Simulation summary

rVV10 gives a 2D sheet of monoclinic zinc molybdenum fluoride (ZnMoF₆) in C2/m (1 layer) a net moment of 0.25 μB/atom. HSEsol predicts that a (110) slab of monoclinic iron cobalt antimonide (FeCoSb₄) in P2/m (8.4 Å film) has a net moment of 0.50 μB/atom. PBEsol gives a (010) slab of orthorhombic Hf-V-Zn compound Hf₆VZn₅ in Cmmm (20.8 Å film) a net moment of 0.03 μB/atom. AM05 predicts that Ti4CrWGa4 in P4/m has a net moment of 0.25 μB/atom. HSE06 gives the (001) surface of MnNiGe in Pnma (7.0 Å film) a net moment of 1.27 μB/atom. r2SCAN predicts that a (001) slab of orthorhombic chromium germanide (CrGe₂) in Pnma (12.3 Å film) (remark: doubtful: this method may have relaxed the cell to another structure than the given one) has a net moment of 0.45 μB/atom. PBEsol gives a (101̄0) slab of hexagonal thallium cobalt chloride (TlCoCl₃) in P6₃/mmc (11.7 Å film) a net moment of 0.60 μB/atom. r2SCAN gives a (0001) slab of rhombohedral magnesium cobalt oxide (MgCoO₃) in R3̄ (13.5 Å film) a net moment of 0.20 μB/atom. LDA (VWN) predicts that orthorhombic Cr-Pd-Ag-Au compound CrPdAgAu in Pmmm has a net moment of 1.03 μB/atom. HSE06 predicts that a (101̄0) slab of trigonal rubidium plutonium chloride (Rb₂PuCl₆) in P3̄m1 (18.8 Å film) has a net moment of 0.44 μB/atom. HSE06 gives a (112̄0) slab of hexagonal Mn-Fe-Co compound Mn₂Fe₅Co in P6̄m2 (4.9 Å film) (remark: doubtful: the cells may differ in a second way, such as a distortion that only some of them made, so their differences needn't come from the stated change) a net moment of 3.12 μB/atom. HSE12 gives the (100) surface of Fe3Al2B2 in Cmmm (5.8 Å film) a net moment of 0.94 μB/atom. rVV10 gives a sheet of CrSeBr in P3m1 (3 layers) a net moment of 1.00 μB/atom. PBEsol predicts that a (010) slab of monoclinic manganese rhenium oxide (Mn₃ReO₆) in P2₁/c (7.8 Å film) (remark: not the ground state; doubtful) has a net moment of 1.24 μB/atom. PBEsol predicts that monoclinic lithium osmium oxide (Li₃OsO₄) in C2/m (remark: not the ground state) has a net moment of 0.25 μB/atom. PBEsol gives a thin film exposing the (001) face of magnesium ruthenium oxide (MgRuO₄) (about 10 Å thick (on the ordered crystal's own axes), with Se for the outermost O) a net moment of 0.06 μB/atom.